First-principles data

Task: estimate the r2SCAN, Reuss's bound at 300 K result for α-ferric oxide.
Answer: Reuss bulk modulus at 300 K by r2SCAN 202.1 GPa
Experiment gives it a bulk modulus of 206.6 GPa (adiabatic).

Q: What does r2SCAN+rVV10, Reuss's bound at 300 K give for Bi2O(SeO3)(SeO4) (space group C2/c, #15)?
A: The Reuss bulk modulus at 300 K by r2SCAN is 41.8 GPa.

Task: estimate the r2SCAN, Reuss's bound at 300 K result for Hf8In4N5 (space group R-3m, #166).
Answer: Reuss bulk modulus at 300 K by r2SCAN 153.4 GPa

Q: What does r2SCAN, Reuss's bound at 300 K give for TiNb2Co2NiSi3 (space group Pnma, #62)?
A: The Reuss bulk modulus at 300 K by r2SCAN is 210.5 GPa.

Q: What does r2SCAN, Reuss's bound at 300 K give for Hf4In3C2 (space group P-6m2)?
A: The Reuss bulk modulus at 300 K by r2SCAN is 118.9 GPa.

Task: estimate the r2SCAN, Reuss's bound at 300 K result for LaIrO3 (space group Pnma, #62).
Answer: Reuss bulk modulus at 300 K by r2SCAN 193.8 GPa